Calculated properties

## Al1 C2 K1 O2 Zr4 [P6₃/mmc]
DFT (r2SCAN) results
density: 5.31 g/cm^3
cohesive energy: 6.44 eV atom⁻¹
DOS(EF): 0.285 per eV per atom

## Mo2 O13 Tc2 [Cmc2₁]
r2SCAN+U+rVV10 results
density: 4.39 g/cm^3
signed distance to the hull of all other phases (positive above): 35 meV/atom

## S2 Si1 [C2/c]
DFT (r2SCAN) results
density: 1.81 g/cm^3
signed distance to the hull of all other phases (positive above): 35 meV/atom
cohesive energy: 4.25 eV atom⁻¹
experiment: S2 Si1 (Ibam): cohesive energy = 4.21 eV per atom (heats of formation); S2 Si1 (orthorhombic, Ibam): density = 2.04 g/cm³

## Ge2 Rh3 [P3̄m1]
DFT (r2SCAN) results
density: 10.05 g/cm^3
signed distance to the hull of all other phases (positive above): -12 meV/atom
cohesive energy: 5.33 eV atom⁻¹
DOS(EF): 0.27 per eV per atom

## YGaI [P-3m1]
r2SCAN+D4 results
density: 5.46 g/cm^3
DOS(EF): 0.204 per eV per atom

## Ag2 O12 Sr7 [R32]
DFT (r2SCAN) results
density: 5.28 g/cm^3
signed distance to the hull of all other phases (positive above): 96 meV/atom
cohesive energy: 4.51 eV atom⁻¹

## As16 Ga1 In13 Li1 Mg1 Mn1 [C2]
r2SCAN+rVV10 results
density: 5.37 g/cm^3
signed distance to the hull of all other phases (positive above): 42 meV/atom
cohesive energy: 3.20 eV atom⁻¹
DOS(EF): 0.11 per eV per atom

## K2 O6 Ta1 W1 [Fm3̄m]
DFT (r2SCAN) results
density: 7.23 g/cm^3
signed distance to the hull of all other phases (positive above): 14 meV/atom
cohesive energy: 6.08 eV atom⁻¹
DOS(EF): 0.17 per eV per atom

## Al24 Ge4 O48 Sn1 Tc1 [Cm]
DFT (r2SCAN) results
density: 4.05 g/cm^3
signed distance to the hull of all other phases (positive above): 33 meV/atom
cohesive energy: 6.11 eV atom⁻¹

## Au2 B4 Ta3 [Immm]
DFT (r2SCAN) results
density: 15.08 g/cm^3
cohesive energy: 6.69 eV atom⁻¹
DOS(EF): 0.33 per eV per atom

## BiO2 [C2/c]
DFT (r2SCAN) results
density: 9.33 g/cm^3
signed distance to the hull of all other phases (positive above): -1 meV/atom
cohesive energy: 3.75 eV atom⁻¹

## Ta8Au3C4 [P-3m1]
DFT (r2SCAN) results
density: 15.82 g/cm^3
signed distance to the hull of all other phases (positive above): 25 meV/atom
cohesive energy: 7.49 eV atom⁻¹
DOS(EF): 0.42 per eV per atom

## Hf4 O37 S1 Zr16 [P1]
DFT (r2SCAN) results
density: 6.48 g/cm^3
signed distance to the hull of all other phases (positive above): 80 meV/atom
cohesive energy: 7.45 eV atom⁻¹

## Ag1 Ba1 [Cmcm]
r2SCAN+rVV10 results
density: 5.76 g/cm^3
signed distance to the hull of all other phases (positive above): 6 meV/atom
cohesive energy: 2.93 eV atom⁻¹
DOS(EF): 0.75 per eV per atom
experiment: Ag1 Ba1 (FeB type, Pnma): density = 5.68 g/cm³ (X-ray diffraction)

## B2 Cu1 O4 [I4̄2d]
DFT (r2SCAN) results
density: 4.01 g/cm^3
signed distance to the hull of all other phases (positive above): -49 meV/atom
cohesive energy: 6.04 eV atom⁻¹
experiment: density = 3.859 g/cm³ (298 K)

## H1 Ir1 Ni2 Pt5 Si8 [Cm], no spin
DFT (r2SCAN) results
density: 10.85 g/cm^3
DOS(EF): 0.243 per eV per atom

## O2 Sb1 Tl1 [C2/c]
DFT (r2SCAN) results
density: 6.98 g/cm^3
signed distance to the hull of all other phases (positive above): 9 meV/atom
cohesive energy: 3.75 eV atom⁻¹

## ScPtIn [P-62m]
DFT (r2SCAN) results
density: 10.12 g/cm^3
signed distance to the hull of all other phases (positive above): -31 meV/atom
cohesive energy: 5.06 eV atom⁻¹
DOS(EF): 0.75 per eV per atom

## O7 Pb2 Si2 Zn1 [C2/c]
DFT (r2SCAN) results
density: 6.39 g/cm^3
cohesive energy: 5.28 eV atom⁻¹

## chalcopyrite ZnSiAs₂
DFT (r2SCAN) results
density: 4.71 g/cm^3
signed distance to the hull of all other phases (positive above): -107 meV/atom
cohesive energy: 3.24 eV atom⁻¹
experiment: density = 4.7 g/cm³ (chalcopyrite)

## HgZn3Si21P3 [P-31m]
r2SCAN+rVV10 results
density: 3.03 g/cm^3
signed distance to the hull of all other phases (positive above): 50 meV/atom
cohesive energy: 4.23 eV atom⁻¹

## Zr2Si3Se [Cmcm]
DFT (r2SCAN) results
density: 5.41 g/cm^3
signed distance to the hull of all other phases (positive above): 3 meV/atom
cohesive energy: 5.58 eV atom⁻¹
DOS(EF): 0.18 per eV per atom

## Pd1 Pt3 S4 Sn4 [Pca2₁]
r2SCAN+rVV10 results
density: 9.29 g/cm^3
signed distance to the hull of all other phases (positive above): 2 meV/atom
cohesive energy: 4.73 eV atom⁻¹

## Ca7 Cl4 Cu6 Na1 O12 [Amm2]
r2SCAN+rVV10 results
density: 4.23 g/cm^3
signed distance to the hull of all other phases (positive above): 28 meV/atom
cohesive energy: 4.80 eV atom⁻¹
DOS(EF): 0.11 per eV per atom

## As1 O5 V1 [Cc]
DFT (r2SCAN) results
density: 3.91 g/cm^3
signed distance to the hull of all other phases (positive above): -21 meV/atom
cohesive energy: 4.97 eV atom⁻¹

## Au2 N9 Ti8 [P3̄m1]
DFT (r2SCAN) results
density: 7.46 g/cm^3
signed distance to the hull of all other phases (positive above): 89 meV/atom
cohesive energy: 6.19 eV atom⁻¹
DOS(EF): 0.27 per eV per atom

## Cu3 O11 Ta3 Ti1 [R3̄c]
r2SCAN+U results
density: 7.72 g/cm^3
signed distance to the hull of all other phases (positive above): 21 meV/atom

## I6 Pb2 Ru1 [P3̄1m]
DFT (r2SCAN) results
density: 5.63 g/cm^3
cohesive energy: 2.64 eV atom⁻¹

## Cu1 Na1 Nb2 S4 [P3m1]
DFT (r2SCAN) results
density: 4.84 g/cm^3
signed distance to the hull of all other phases (positive above): 78 meV/atom
cohesive energy: 4.86 eV atom⁻¹

## zinc-blende ZnSe [F4̄3m]
r2SCAN+rVV10 results
density: 5.34 g/cm^3
cohesive energy: 3.02 eV atom⁻¹
experiment: density = 5.27 g/cm³ (300 K), cohesive energy = 125 kcal/mol

## Ni1 Rh1 V1 [Imm2]
DFT (r2SCAN) results
density: 9.46 g/cm^3
signed distance to the hull of all other phases (positive above): 56 meV/atom
cohesive energy: 5.21 eV atom⁻¹
DOS(EF): 0.78 per eV per atom

## Pd1 Ru1 Si2 [P2₁]
DFT (r2SCAN) results
density: 8.28 g/cm^3
signed distance to the hull of all other phases (positive above): 96 meV/atom
cohesive energy: 5.48 eV atom⁻¹
DOS(EF): 0.09 per eV per atom